DFT results

A palladium-on-gallium substitution in gallium(III) nitride (charge 0, spin 3/2, about C3v symmetry, nucleus: Ga with 4 N at 1.93 to 1.95 Å, 3.21 Å from the atom with the most spin, mean of 6 alike) was studied in HSE06 (remark: the isotropic part lacks core polarization), where its gallium-69 hyperfine parameter along the principal axis of weakest coupling equals -7.55 MHz, its middle principal value of A(⁶⁹Ga) by magnitude equals -8.52 MHz and its gallium-69 hyperfine parameter along the principal axis of strongest coupling equals -10.0 MHz. A lithium-on-gallium substitution paired with an interstitial hydrogen atom in β-gallium(III) oxide (charge +1, spin 1, on the Ga site with 4 O at a mean 1.84 Å, about Cs symmetry, nucleus: Ga with 6 O at 1.93 to 2.07 Å, 2.0 Å from the atom with the most spin, mean of 2 alike) was studied in HSE06 (remark: the isotropic part lacks core polarization), where its gallium-69 hyperfine parameter along the principal axis of weakest coupling equals -29.0 MHz, its middle principal value of A(⁶⁹Ga) by magnitude equals -29.2 MHz and its gallium-69 hyperfine parameter along the principal axis of strongest coupling equals -29.8 MHz.